Ge3Sn3N8 [C2, no. 5]; GGA-PBE; calculated band gap 0.4 eV